First-principles data

We ran HSE06 on NaZn2GaSe4 (R-3m) and found that its computed least direct gap is 2.00 eV.

When RbYbLuF6 (I4mm) is calculated with r2SCAN (remark: the magnetic order is undecided), the largest atomic moment is 0.15 μB, the magnetisation is 0.01 T and the lead of parallel spins over the best other order is 2 meV per magnetic atom.

We ran r2SCAN+rVV10 on Cs2PbBr4Cl2 (I4/mmm) and found that its net magnetic moment is 0.0 μB per atom.

In experiments on Y2O3 (Ia-3), the Young's modulus is 171.5 GPa. In experiments on Y2O3 (cubic, Ia-3), the shear modulus is 65.5 GPa (polycrystal, 298 K, resonance). When hexagonal yttrium oxide (P-3m1) is calculated with r2SCAN, the shear modulus is 52 GPa and the Young's modulus is 140 GPa.